r2SCAN meta-GGA run on monolayer of MoS2, then modified (added Cl: 2.9 per nm²), recoil ejection of MoCl3 from the surface, kick along the outward normal to the group MoCl3 as a whole, which has 2 Mo-S bonds to the surface and whose Mo lies 2.06 Å below the highest atom, 1.40 nm² cell at 0 K finished: mean length of its Mo-S bonds to the surface (before the kick) = 2.40 Å, mean Mo-Cl bond length within the group (before the kick) = 2.28 Å, total Bader charge of the group (before the kick) = 0.32 e, Bader charge of the kicked Mo (before the kick) = 1.59 e, mean Bader charge of the S bonded to it (before the kick) = -0.44 e